Calculations on neutral antisite silver on the cobalt sublattice in cubic Mo6CoAg (space group Pm-3) (simulation box of 32 atoms) with DFT (r2SCAN) (remark: doubtful) yield a net spin moment of the cell of 6.96 μB and a largest spin moment on one atom of 1.678 μB.

With hybrid DFT (HSE06), we obtain for bromine replacing oxygen (site 1 of 3) in a sheet of arsenic dioxide (AsO2) (substitution level 1/16) (remark: doubtful: it includes the strain energy of another functional's geometry) a substitution energy of 1.32 eV.

Calculations on rhombohedral Mg3La2Zn3 (space group R3m) with SG4 yield a density of states within about 0.2 eV of the Fermi level of 0.485 states/eV per atom.

Calculations on neutral copper at an interstitial site in monoclinic FeTeO3F (space group P21/c) (simulation box of 48 atoms) with DFT (PBEsol) (remark: not the ground state) yield a calculated widest gap near the Fermi level of 0.414 eV and a calculated gap between filled and empty levels of 0.000 eV.